Simulation summary

Ni2TaAl in Fm-3m by r2SCAN → plasma frequency ωp 4.2 eV, Fermi velocity vF (rms) 0.42 ×10⁶ m/s, N_↑(EF) + N_↓(EF) 0.50 per eV per atom, electron-phonon coupling parameter λep 0.86, λtr 0.97, λtr-weighted median phonon energy 7.7 meV
Al₂Ni₆Y₃ in Im3̄m by r2SCAN → plasma frequency ωp 2.2 eV, Fermi velocity vF (rms) 0.24 ×10⁶ m/s, N_↑(EF) + N_↓(EF) 0.51 per eV per atom, electron-phonon coupling parameter λep 0.29, λtr 0.27, λtr-weighted median phonon energy 19 meV
omega-hafnium by PBEsol+SOC → plasma frequency ωp 3.7 eV, Fermi velocity vF (rms) 0.40 ×10⁶ m/s, N_↑(EF) + N_↓(EF) 0.71 per eV per atom, electron-phonon coupling parameter λep 0.42, λtr 0.42, λtr-weighted median phonon energy 11 meV [observed: Hf (P63/mmc): electron–phonon coupling constant = 0.34 (by McMillan's formula)]
Pt3Si in C2/m by PBEsol+SOC → plasma frequency ωp 1.7 eV, Fermi velocity vF (rms) 0.37 ×10⁶ m/s, Allen–Dynes logarithmically averaged phonon energy 12 meV, ħω̄_2 16 meV, λ⟨ω²⟩ 23 meV², phonon energy at which the cumulative electron-phonon coupling λ(ω) reaches half its total 12 meV